DFT results

| compound | system | theory | remark | trace of the relaxation volume tensor for q = -4, EF at the VBM [Å^3] | relaxation volume for q = -4, EF at the CBM [Å^3] | change in formation energy per unit tensile biaxial strain in the (001) plane for charge state -4 with the Fermi level at the valence band maximum [meV/%] | strain sensitivity of the charged-state formation energy at the VBM, q = -4, uniaxial tensile stress along [100], signed per unit tensile strain [meV/%] |
|---|---|---|---|---|---|---|---|
| monoclinic hafnia | Ba_Hf–Sr_Hf center, in its lowest form at each charge | r2SCAN | the pair may not be bound; not checked against measurements | 22.4 | 18.9 | -711 | -230 |